DFT results

| Compound | Space group | System | Method | Result |
|---|---|---|---|---|
| Sc5InN6 | Cmmm, orthorhombic | (001) in-plane biaxial strain of -1% | PBEsol | longest distance from Sc to its first shell of neighbours 2.263 Å; strain normal to the (001) plane 0.618 % |
| Y2Sc3N5 | C2/m, monoclinic | (001) in-plane biaxial strain of -0.75% | PBE | longest distance from Sc to its first shell of neighbours 2.354 Å; strain normal to the (001) plane 0.393 % |
| Sc2In2AlGaN6 | Pm | -0.5% biaxial strain in the (010) plane | PBE | longest distance from Sc to its first shell of neighbours 2.348 Å; strain normal to the (010) plane 0.269 % |
| Sc2InGa3N6 | Pm, monoclinic | (010) in-plane biaxial strain of +1.5% | PBEsol | longest distance from Sc to its first shell of neighbours 2.319 Å; strain normal to the (010) plane -0.812 % |
| ScNbNi2 | Pm, monoclinic | -1.2% [100] uniaxial strain | PBEsol | longest distance from Sc to its first shell of neighbours 2.664 Å; mean transverse strain 0.389 % |
| YScSi2O7 | C2 | -0.5% biaxial strain in the (001) plane | PBE | longest distance from Sc to its first shell of neighbours 2.165 Å; strain normal to the (001) plane 0.521 % |
| ScAlN2 | Cm, monoclinic | -1.5% [001] uniaxial strain | r2SCAN | longest distance from Sc to its first shell of neighbours 2.193 Å; mean transverse strain 0.468 % |
| Sc5AlN6 | C2/m, monoclinic | -1% [100] uniaxial strain | PBE | longest distance from Sc to its first shell of neighbours 2.310 Å; mean transverse strain 0.219 % |
| Sc2InAl2N5 | Immm, orthorhombic | -3% [100] uniaxial strain | r2SCAN | longest distance from Sc to its first shell of neighbours 2.266 Å; mean transverse strain 0.644 % |
| Sc2InAlN4 | P2/m, monoclinic | +2.25% [001] uniaxial strain | PBE | longest distance from Sc to its first shell of neighbours 2.350 Å; mean transverse strain -0.486 % |
| Sc3InN4 | C2/m, monoclinic | (001) in-plane biaxial strain of -0.5% | PBEsol | longest distance from Sc to its first shell of neighbours 2.283 Å; strain normal to the (001) plane 0.272 % |
| ScAl2N3 | Cm, monoclinic | +1.2% [100] uniaxial strain | PBE | longest distance from Sc to its first shell of neighbours 2.146 Å; mean transverse strain -0.341 % |
| ScTaO4 | Cmc21 | - | PBEsol | longest distance from Sc to its first shell of neighbours 2.533 Å |
| ScPb2TaO6 | Pmm2, orthorhombic | (001) in-plane biaxial strain of -0.5% | PBEsol | longest distance from Sc to its first shell of neighbours 2.206 Å; strain normal to the (001) plane 0.707 % |
| YScAl4N6 | Cm, monoclinic | (001) in-plane biaxial strain of +0.75% | r2SCAN | longest distance from Sc to its first shell of neighbours 2.224 Å; strain normal to the (001) plane -1.402 % |
| ScGeSbTe4 | Cmme | +1.6% biaxial strain in the (001) plane | PBE | longest distance from Sc to its first shell of neighbours 3.005 Å; strain normal to the (001) plane -1.158 % |
| ScInN2 | C2/m, monoclinic | +1.6% [001] uniaxial strain | PBE | longest distance from Sc to its first shell of neighbours 2.353 Å; mean transverse strain -0.367 % |
| GdScO3 | Pnma, orthorhombic | (001) in-plane biaxial strain of -1% | PBE | longest distance from Sc to its first shell of neighbours 2.123 Å; strain normal to the (001) plane 0.812 % |
| Y3Sc2InN6 | P2/m, monoclinic | -0.75% [100] uniaxial strain | PBEsol | longest distance from Sc to its first shell of neighbours 2.348 Å; mean transverse strain 0.168 % |
| thortveitite (Sc2Si2O7) | C2/m, monoclinic | (001) in-plane biaxial strain of -3% | PBEsol | longest distance from Sc to its first shell of neighbours 2.132 Å; strain normal to the (001) plane 3.103 % |
| Sc3InGaN5 | Cm, monoclinic | (001) in-plane biaxial strain of +2.4% | PBEsol | longest distance from Sc to its first shell of neighbours 2.302 Å; strain normal to the (001) plane -1.858 % |
| SrSc2HfO6 | Imm2, orthorhombic | - | PBEsol | longest distance from Sc to its first shell of neighbours 2.286 Å |
| ScNbN2O | Cmmm, orthorhombic | -1% [010] uniaxial strain | PBE | longest distance from Sc to its first shell of neighbours 1.868 Å; mean transverse strain 0.372 % |
| ScHO2 | Cmc2_1, orthorhombic | under an applied pressure of 2 GPa | r²SCAN+D3(BJ) | longest distance from Sc to its first shell of neighbours 2.150 Å; change in volume -2.316 % |
| YScIn2N4 | Pmm2 | +0.8% uniaxial strain along [100] | PBE | longest distance from Sc to its first shell of neighbours 2.365 Å; mean transverse strain -0.178 % |
| La3Sc | Imm2 | - | r2SCAN | longest distance from Sc to its first shell of neighbours 3.807 Å |
| GaSc5N6 | Amm2, orthorhombic | (001) in-plane biaxial strain of -1.5% | r2SCAN | longest distance from Sc to its first shell of neighbours 2.215 Å; strain normal to the (001) plane 1.592 % |
| ScNbH2 | Pmmm, orthorhombic | (100) in-plane biaxial strain of +3.6% | PBE | longest distance from Sc to its first shell of neighbours 2.065 Å; strain normal to the (100) plane -1.751 % |
| InSc2BN4 | Cm, monoclinic | (010) in-plane biaxial strain of +0.75% | PBEsol | longest distance from Sc to its first shell of neighbours 2.330 Å; strain normal to the (010) plane -0.905 % |
| ScAl5N6 | C2/m, monoclinic | +1% [010] uniaxial strain | PBEsol | longest distance from Sc to its first shell of neighbours 2.151 Å; mean transverse strain -0.167 % |
| YSc2AlN4 | Cm | +1% biaxial strain in the (001) plane | PBEsol | longest distance from Sc to its first shell of neighbours 2.359 Å; strain normal to the (001) plane -1.267 % |
| Sc4AlN5 | C2/m, monoclinic | (010) in-plane biaxial strain of -1% | PBE | longest distance from Sc to its first shell of neighbours 2.282 Å; strain normal to the (010) plane 0.475 % |